First-principles data

We ran HSE06 on an O vacancy neighboring a N dopant on an O site (V_O–N_O) in corundum (Al2O3) (most stable geometry for each charge state) (remark: the supercell may bias an open shell's anisotropy; not checked against measurements) and found that its defect level E(0/-1) − Ev, hydrostatic strain with ΔV/V₀ = -1.5% is 4.624 eV, its defect level E(0/-1) − Ev, hydrostatic strain with ΔV/V₀ = +1.5% is 4.665 eV, its thermodynamic transition level ε(0/-1) relative to the valence band maximum under -2% biaxial strain in the (001) plane is 4.559 eV, its thermodynamic transition level ε(0/-1) relative to the valence band maximum under +2% biaxial strain in the (001) plane is 4.528 eV, its Fermi level above EV at which the stable charge state changes between 0 and -1, for the lowest-energy defect orientation at -1% strain under uniaxial stress along [100] is 4.624 eV and its Fermi level above EV at which the stable charge state changes between 0 and -1, for the lowest-energy defect orientation at +1% strain under uniaxial stress along [100] is 4.610 eV.

When an Os dopant on a Mg site (Os_Mg) in MgO [Fm-3m] (most stable geometry for each charge state) is calculated with HSE06 (remark: the supercell may bias an open shell's anisotropy; not checked against measurements), the defect level E(+1/0) − Ev, hydrostatic strain with ΔV/V₀ = -1.5% is 3.537 eV, the defect level E(+1/0) − Ev, hydrostatic strain with ΔV/V₀ = +1.5% is 3.553 eV, the defect level (+1/0) above Ev with -2% biaxial strain in the (001) plane, in the energetically preferred orientation is 3.515 eV, the defect level (+1/0) above Ev with +2% biaxial strain in the (001) plane, in the energetically preferred orientation is 3.553 eV, the Fermi level above EV at which the stable charge state changes between +1 and 0, for the lowest-energy defect orientation at -1% strain under uniaxial stress along [110] is 3.514 eV and the Fermi level above EV at which the stable charge state changes between +1 and 0, for the lowest-energy defect orientation at +1% strain under uniaxial stress along [110] is 3.506 eV.

We ran HSE06 on a Hf dopant on an Al site (Hf_Al) in w-AlN (most stable geometry for each charge state) (remark: the spin is unsure; not checked against measurements) and found that its defect level E(0/-1) − Ev, hydrostatic strain with ΔV/V₀ = -1.5% is 5.472 eV, its defect level E(0/-1) − Ev, hydrostatic strain with ΔV/V₀ = +1.5% is 5.405 eV, its thermodynamic transition level ε(0/-1) relative to the valence band maximum under -2% biaxial strain in the (001) plane is 5.801 eV, its thermodynamic transition level ε(0/-1) relative to the valence band maximum under +2% biaxial strain in the (001) plane is 5.094 eV, its Fermi level above EV at which the stable charge state changes between 0 and -1, for the lowest-energy defect orientation at -1% strain under uniaxial stress along [100] is 5.512 eV and its Fermi level above EV at which the stable charge state changes between 0 and -1, for the lowest-energy defect orientation at +1% strain under uniaxial stress along [100] is 5.380 eV.